Q: What does r²SCAN give for orthorhombic Ag₂SiTe₂S (Cmc2₁)?
A: The net magnetic moment μ is 0.0 μB/atom.

Task: estimate the HSE result for Bi2S2ICl (Pmm2).
Answer: computed minimum direct band gap 2.13 eV

Task: estimate the G0W0@r²SCAN result for Tb2Ti2O7 (Fd-3m) (remark: 4f levels left out).
Answer: computed electronic energy gap Eg in the G0W0 approximation 4.82 eV

Q: What does r²SCAN give for orthorhombic Pd₄SiSb (Pnma)?
A: The ΔE for the lowest-energy site swap of two unlike atoms is 0.43 eV.

Q: What does r²SCAN+rVV10 give for YCl (R-3m)?
A: The isolated-layer ionization energy IE (work function if metallic) is 3.93 eV, the vacuum potential step across an isolated monolayer is 0.00 eV, the computed band gap shift of the free-standing single layer relative to the bulk is 0.00 eV, the isolated-layer net areal moment density m/A is 14.3 μB per nm² and the exfoliation energy (E_exf) is 13.7 meV/Å².

Task: estimate the r²SCAN result for tetragonal Ni₄Mg₂C (116) (I4₁/amd) (no spin).
Answer: surface energy γ 1.7 J m-2

Task: estimate the GGA-PBEsol result for Hf5NiSn3 (P63/mcm) (compare: mixture).
Answer: V_PBEsol 19.83 Å³/atom and PBEsol formation enthalpy ΔHf at 0 K -0.478 eV atom⁻¹

Task: estimate the HSE result for rhombohedral ordered Mg₀.₅Hg₀.₅Te (R3m).
Answer: computed minimum direct band gap 1.03 eV

Q: What does G0W0 with spin-orbit coupling give for hexagonal ordered InTe₀.₅Se₀.₅ (P6̄m2)?
A: The computed band gap is 0.8 eV.

Q: What does r²SCAN give for the (01-12) surface of Sc7Al8WF48 (R-3)?
A: The surface energy γ is 0.8 J m-2.

Task: estimate the r²SCANh result for monoclinic In₅YLu₆O₁₈ (Cm).
Answer: net magnetic moment μ 0.0 μB/atom

Task: estimate the r²SCAN+rVV10 result for baddeleyite-type ScOF.
Answer: volumetric mass density 3.90 g cm⁻³, E_compound − E_competing phases -23 meV atom⁻¹ and cohesive energy of the solid 6.78 eV atom⁻¹

Task: estimate the r²SCAN result for cubic Pd₄H (Pm3̄m).
Answer: cell volume per atom 12 Å³/atom

Q: What does r²SCAN give for triclinic Zn₇AuO₁₆ (P1̄)?
A: The maximum magnetic moment on an individual atom is 0.46 μ_B, the magnetisation μ0M is 0.00 T and the energy of the lowest non-ferromagnetic order relative to the ferromagnetic state is -2 meV per magnetic atom.

Task: estimate the r²SCAN+rVV10 result for the (131) surface of Hg2InBr (Cmcm).
Answer: ionization energy 4.9 eV

Task: estimate the r²SCAN result for cubic Ne₆₃Tl (Fm3̄m) (remark: the magnetic order is undecided).
Answer: maximum magnetic moment on an individual atom 0.35 μ_B, magnetisation μ0M 0.01 T and spin polarization ratio at the Fermi energy (absolute value) 100 %

Q: What does r²SCANh give for rhombohedral Cu₆Y₁₈GeSi₅S₄₂ (R3)?
A: The formation energy is -1.8 eV atom⁻¹.

Task: estimate the HSE result for orthorhombic Tb₂PbTe₄ (Pnma) (remark: 4f levels left out).
Answer: computed minimum direct band gap 1.67 eV and computed band gap with SOC 1.20 eV
In experiments on Tb2PbTe4 (phase not stated), the band gap is 0.49 eV.

Task: estimate the r²SCAN result for monoclinic Zr₅ScN₆ (C2/m).
Answer: formation energy -2.0 eV atom⁻¹

Task: estimate the HSE result for wurtzite-stannite HgAg₂GeS₄.
Answer: computed band gap 1.4 eV

Task: estimate the r²SCAN+rVV10 result for In4Se3S (P63mc).
Answer: volumetric mass density 5.27 g cm⁻³, E_compound − E_competing phases 8 meV atom⁻¹ and cohesive energy of the solid 3.38 eV atom⁻¹

Task: estimate the HSE result for tetragonal In₂Ba₃O₅Cl₂ (I4/mmm).
Answer: electron Fermi-surface complexity factor calculated with the HSE06 hybrid functional 1.1, effective mass m* of electrons along the axis of smallest mass from the HSE06 hybrid functional 0.26 m_e, HSE06 electron effective mass along the heaviest direction 0.73 m_e, smallest HSE06-calculated vertical energy difference between the electron band and the next band near the CB edge 1.03 eV, assured electron complexity factor (HSE06) 1.1 and assured electron DOS mass mde calculated with the HSE06 hybrid functional 0.35 m_e

Q: What does the study of doping limits (r²SCAN+rVV10, against HSE06's band edges) give for monoclinic Al₄Na₃KTe₆ (C2/m)?
A: The n-type doping limit below the conduction band minimum is 1.06 eV and the p-type dopability limit above the valence band edge is -0.39 eV.

Task: estimate the r²SCANh result for LuAl7Te16O44 (P1).
Answer: net magnetic moment μ 0.0 μB/atom